Simulation summary

| Formula | Symmetry | Case | Theory | Remark | Maximum atom-resolved spin moment [Bohr magnetons] |
|---|---|---|---|---|---|
| NaVF4 | P2_1/c | - | HISS | - | 1.631 |
| CaIrO3 (110) surface | Cmcm | 12.1 Å thin film | GAM | doubtful | 0.357 |